First-principles data

[DFT (PBEsol)] CGeMgS in Pmm2 (remark: without LO-TO splitting): ω_max(Γ) = 712 cm⁻¹
[DFT (PBE)] C₂HfSi in R3m, uniaxial ε_[1-100] = +1.5%, ε⊥ = 0 (remark: without LO-TO splitting): ω_max(Γ) = 754 cm⁻¹
[DFT (PBEsol)] PbSiC2 in P-4m2 (remark: without LO-TO splitting): ω_max(Γ) = 677 cm⁻¹
[PET-OMat-S (machine-learned potential)] Cu₃Ni₃Sn₂ in Pm (remark: without LO-TO splitting): ω_max(Γ) = 233 cm⁻¹